Computed values

VCrPt4 (Pmmm, no. 47) by PBEsol+SOC => density of electronic states g(E) within roughly 0.2 eV on either side of the Fermi level 0.862 states/eV per atom, maximum local spin moment 1.712 μB, largest single-atom μ_orb (magnitude) 0.063 μB
magnesium germanium nitride (MgGeN2) (R-3m, no. 166), (10-10)-plane biaxial strain: -1% by DFT-r2SCAN => V/N 9.3 Å³ per atom
zinc chromate (ZnCrO4) (P2/c, no. 13) by DFT-r2SCAN => formation energy per atom -1.61 eV/atom
stannite Cu2ZnGeSe4 (I-42m), -2.4% uniaxial strain along [100] by PET-MAD-S 1.6 (machine-learned potential) => strain energy 1.783 meV per atom, stress along the uniaxial loading direction (positive for tension) -1.047 GPa
Co5Al4Ge (P4/mmm, no. 123), uniaxial [001] strain of +1%, laterally clamped by r²SCAN+rVV10 => density of electronic states g(E) within roughly 0.2 eV on either side of the Fermi level 0.357 states/eV per atom, electron spin polarization in an energy window around E_F 54.00 %, maximum local spin moment 0.786 μB
BaIrSnO6 (P312, no. 149) by DFT-HSE06 (remark: not the ground state) => calculated bandgap energy 1.29 eV
LiIn2SbTe2 (I-4m2, no. 119), (110)-plane biaxial strain: -1.5% by TM => V/N 32.5 Å³ per atom
NbTiGe (I4/mmm, no. 139), fixed HfTiGe cell by DFT-r2SCAN => calculated bandgap energy 0.00 eV